Within HSE06, RuCoCu₂Al₂ (space group Fmm2) is found to have a formation energy from the elements of -0.07 eV per atom.

C₄H₆N₄O₃Se₂ (space group P-1) was studied in r2SCAN+D4 (remark: doubtful), where its hole effective mass mh* harmonically averaged over directions equals 6.091 m_e.

YLa₂O₄Cl (space group P4/mmm) was studied in SevenNet-l3i5 (machine-learned potential), where its formation energy from the elements equals -3.28 eV per atom.

Within PBEsol, CsCl-type thallium bromide is found to have a CBM effective mass of 0.18 m_e. Experiment gives it an electron mass of 0.52 m_e (polaron mass, low temperature, cyclotron resonance).

Within PBEsol, Co₃CuInSn (space group P3m1) is found to have a formation energy from the elements of 0.08 eV per atom.

Within Stillinger-Weber (force field), CdHg7S6Se2 (space group P3m1) (remark: without LO-TO splitting) is found to have a highest-frequency Γ mode without LO–TO splitting of 363 cm^-1.

Within HSE06, ZrSnS₂Se₂ (space group C2/m) (remark: doubtful) is found to have a calculated direct gap Eg,dir of 0.680 eV.

Within SOGGA, InGa5P2Sb4 (space group P3m1) (+1.5% biaxial strain in the (0001) plane) is found to have a strain energy per atom of 4.256 meV/atom and an average in-plane normal stress (+ tensile, − compressive) of 1.791 GPa.